Computed values

## gas-phase dissociative electron attachment e⁻ + LaEt2(NH2) → LaEt(NH2) + C2H5⁻
CCSD(T)//ωB97X-D3(BJ) results
remark: not checked against measurements
reaction threshold energy from thermochemistry at 0 K: 2.79 eV

## the gas-phase dissociative ionization e⁻ + YCl2(NHtBu) → YCl2⁺ + NHtBu + 2 e⁻
B2GP-PLYP-D3(BJ)//ωB97X-D3(BJ) results
remark: not checked against measurements
reaction threshold energy from thermochemistry at 0 K: 10.74 eV

## gas-phase dissociative electron attachment e⁻ + MgCp2(OH2) → MgCp(OH2)⁻ (as loosely held pieces) + Cp
r2SCAN-D4//ωB97X-D3(BJ) results
remark: not checked against measurements
reaction threshold energy from thermochemistry at 0 K: 2.51 eV

## gas-phase dissociative electron attachment e⁻ + AsH(OiPr)2 → AsH(OiPr)⁻ + OiPr
PBE0-D3(BJ)//ωB97X-D3(BJ) results
remark: not checked against measurements
reaction threshold energy from thermochemistry at 0 K: 2.02 eV

## the gas-phase ion-pair formation e⁻ + Cu(nacnac)(PF3) → Cu(nacnac)⁺ + PF3⁻ + e⁻, nacnac: N,N'-dimethyl-2,4-pentanediiminato
PBE0-D3(BJ)//ωB97X-D3(BJ) results
remark: not checked against measurements
reaction threshold energy from thermochemistry at 0 K: 8.15 eV

## the gas-phase dissociative ionization e⁻ + FeBr(CO)3 → FeBr(CO)2 + CO⁺ + 2 e⁻
CCSD(T)//ωB97X-D3(BJ) results
remark: not checked against measurements; some of this molecule's thresholds have a large triples correction; a ground state's spin is unsure
reaction threshold energy from thermochemistry at 0 K: 15.03 eV

## the gas-phase dissociative ionization e⁻ + Co(CO)2(NO)(thf) → Co(CO)2(NO)⁺ + THF + 2 e⁻, thf: tetrahydrofuran
PBE0-D3(BJ)//ωB97X-D3(BJ) results
remark: not checked against measurements
reaction threshold energy from thermochemistry at 0 K: 8.30 eV

## the gas-phase ion-pair formation e⁻ + Zr(NMe2) → Zr⁻ + NMe2⁺ (rearranged) + e⁻
r2SCAN-D4//ωB97X-D3(BJ) results
remark: not checked against measurements; a ground state's spin is unsure; an atom's spin-orbit lowering may be too small
reaction threshold energy from thermochemistry at 0 K: 8.73 eV

## the gas-phase dissociative electron attachment e⁻ + ScCl3(OMe2) → ScCl2(OMe2)⁻ (as loosely held pieces) + Cl
ωB97M-V//ωB97X-D3(BJ) results
remark: not checked against measurements
reaction threshold energy from thermochemistry at 0 K: 4.84 eV

## gas-phase dissociative electron attachment e⁻ + RhCp(vtms) → Rh(vtms)⁻ + Cp, vtms: vinyltrimethylsilane
r2SCAN-D4//ωB97X-D3(BJ) results
remark: not checked against measurements
reaction threshold energy from thermochemistry at 0 K: 2.74 eV

## gas-phase ion-pair formation e⁻ + Cr(CO)4(NCMe) → Cr(CO)3(NCMe)⁻ + CO⁺ + e⁻, NCMe: acetonitrile
ωB97M-V//ωB97X-D3(BJ) results
remark: not checked against measurements
reaction threshold energy from thermochemistry at 0 K: 13.91 eV

## reaction TaF<sub>5</sub>(AsH<sub>3</sub>)(g) + e⁻ → TaF<sub>5</sub>⁻(g) + AsH<sub>3</sub>⁺(g) + e⁻
CCSD(T)//ωB97X-D3(BJ) results
remark: not checked against measurements
reaction threshold energy from thermochemistry at 0 K: 8.98 eV